DFT results

crystal; system; method; remark; result
substitutional Sb impurity at a lattice site 4.5 Å beneath the (111) surface of Pd; -; BEEF-vdW on rescaled rev-vdW-DF2 geometries; the same calculation in rev-vdW-DF2 missed its lab check on pure metals; substitutional impurity formation energy (μ_Sb set by gaseous SbH3 minus 3/2 H2, μ_Pd by bulk solid Pd) -3.37 eV
Si-terminated C54-TiSi2(111) with one outermost-layer Si atom replaced by Sb; indexed with a < b < c; rev-vdW-DF2; "this method missed its lab check on pure metals; the clean surface is partly reconstructed"; "substitutional impurity formation energy (μ_Sb set by gaseous SbH3 minus 3/2 H2, μ_Si by bulk solid Si) -1.98 eV; E_segr from a like site at 4.4 Å depth to this site (negative if exothermic) -1.70 eV"
tetragonal MoSi2(110) surface (Mo/Si-terminated) containing one Cl-on-Mo point defect 2.3 Å deep; off-site relaxation of Cl; r2SCAN+rVV10 on rescaled rev-vdW-DF2 geometries; "the same calculation in rev-vdW-DF2 missed its lab check on pure metals; a host atom moved far off its site; metastable, as a structure with a displaced host atom lies over 1 eV lower"; "substitution energy ΔE_sub (Cl source: HCl gas minus 0.5 H2, Mo sink: solid Mo) 7.07 eV; E_segr from a like site at 4.6 Å depth to this site (negative if exothermic) -0.47 eV"
substitutional Mo at the Nb site 3.3 Å below the Si-terminated NbSi2(10-12) surface; -; rev-vdW-DF2; this method missed its lab check on pure metals; "substitution energy E_sub (Mo on the Nb site, elemental solid reference states) 0.32 eV; E_segr from a like site at 4.1 Å depth to this site (negative if exothermic) -0.02 eV"
C in place of one Sc atom in the top plane of the Sc-terminated ScSi(010) surface; axes c < a < b, C relaxes off the site; rev-vdW-DF2; this method missed its lab check on pure metals; substitution energy of C for Sc (C referenced to gas-phase CH4 minus 2 H2, Sc to solid Sc) 4.54 eV
Nb-substituted CoSi2(111) (Si-terminated, one Si → Nb, site depth 1.5 Å); -; BEEF-vdW on rescaled rev-vdW-DF2 geometries; "the same calculation in rev-vdW-DF2 missed its lab check on pure metals; the thin clean slab is slightly more stable with its upper planes slid"; "substitution energy E_sub (Nb on the Si site, elemental solid reference states) 0.56 eV; E_segr from a like site at 6.1 Å depth to this site (negative if exothermic) 0.06 eV"
Ru in place of one W atom 1.5 Å below the W(100) surface; -; rev-vdW-DF2; this method missed its lab check on pure metals; "substitution energy E_sub (Ru on the W site, elemental solid reference states) 0.59 eV; E_segr from a like site at 4.6 Å depth to this site (negative if exothermic) 0.02 eV"
Si_Ru in RuAl(110) (Al/Ru-terminated, site depth 2.1 Å); -; BEEF-vdW on rescaled rev-vdW-DF2 geometries; the same calculation in rev-vdW-DF2 missed its lab check on pure metals; "substitution energy E_sub (Si on the Ru site, elemental solid reference states) 0.16 eV; E_segr from a like site at 4.2 Å depth to this site (negative if exothermic) -0.64 eV"
substitutional N impurity at a lattice site 1.2 Å beneath the (110) surface of Cu; off-site relaxation of N; r2SCAN+rVV10 on rescaled rev-vdW-DF2 geometries; "the same calculation in rev-vdW-DF2 missed its lab check on pure metals; metastable, as a structure with a displaced host atom lies lower"; "substitutional impurity formation energy (μ_N set by gaseous NH3 minus 3/2 H2, μ_Cu by bulk solid Cu) 2.31 eV; E_segr from a like site at 3.7 Å depth to this site (negative if exothermic) -1.41 eV"
Ge in place of one Rh atom 3.7 Å below the Rh(100) surface; -; rev-vdW-DF2; this method missed its lab check on pure metals; substitution energy E_sub (Ge on the Rh site, elemental solid reference states) -0.57 eV
As in place of one Ir atom 4.6 Å below the stepped Ir(211) surface; -; rev-vdW-DF2; this method missed its lab check on pure metals; substitutional impurity formation energy (μ_As set by gaseous AsH3 minus 3/2 H2, μ_Ir by bulk solid Ir) 0.76 eV
Ta-substituted IrSi(011) (Si-terminated, one Si → Ta, site depth 1.5 Å); crystal axes b, a, c in order of increasing length; BEEF-vdW on rescaled rev-vdW-DF2 geometries; "the same calculation in rev-vdW-DF2 missed its lab check on pure metals; a whole plane shifted sideways, so it may depend on the slab's size"; substitution energy E_sub (Ta on the Si site, elemental solid reference states) 1.13 eV